First-principles data

compound  space group  functional  remark  ω_max(Γ) [cm-1]
FeLa  R-3m  MACE-MPA-0 (machine-learned potential)  without LO-TO splitting  179
GaPd2Sr  P63/mmc  PBEsol  without LO-TO splitting  207
Bi3CuO6  P2/m  MACE-MPA-0+D3(BJ) (machine-learned potential)  without LO-TO splitting  540
Sn6AuCo  R-3  PBEsol  without LO-TO splitting  252
NbLaSi3  P63/mmc  PET-MAD-S 1.6 (machine-learned potential)  without LO-TO splitting  458
BiAuPd4Mg2  R-3m  PBEsol  without LO-TO splitting  239
Hf3CoGa3  C2/m  PBEsol  without LO-TO splitting  288
MnIrCoAl  F-43m  r²SCAN  without LO-TO splitting  333
Mg2B  P-3m1  PET-MAD-S 1.6 (machine-learned potential)  without LO-TO splitting  650
GaPd2Sc  P63/mmc  PBEsol  without LO-TO splitting  217
FeLa3C3  Cmcm  PET-OMat-S (machine-learned potential)  without LO-TO splitting  668
InAu5Y4  P4/mmm  PET-MAD-S 1.6 (machine-learned potential)  without LO-TO splitting  170
Rh2Mg  P63/mmc  PBEsol  without LO-TO splitting  335
CuCsBr3  I4/mmm  PBEsol  without LO-TO splitting  288
Zn2Pt2Ti  C2/m  SevenNet-l3i5 (machine-learned potential)  without LO-TO splitting  221
Bi2InPd6  P-62m  PBEsol  without LO-TO splitting  192